Computed values

huntite-type thulium aluminium borate | r2SCAN, for one domain at 0 K | absolute c-axis piezoelectric strain coefficient d33 0.0 pC/N
Na2ZrTeO6 (#148) | a symmetry test for piezoelectricity | absolute c-axis piezoelectric strain coefficient d33 0.0 pC/N | maximum thickness-extensional electromechanical coupling k_t² 0.0 % | highest longitudinal piezoelectric charge constant 0.0 pC/N | highest longitudinal piezoelectric stress constant 0.00 C m⁻² | highest e31,f of a substrate-clamped film 0.00 C m⁻² | g33,max 0 mV m/N
zinc hydroxide fluoride (#31) | r2SCAN, for one domain at 0 K | absolute c-axis piezoelectric strain coefficient d33 6.9 pC/N
Sr2Ge2TeO9 (#23) | r2SCAN, for one domain at 0 K | absolute c-axis piezoelectric strain coefficient d33 0.0 pC/N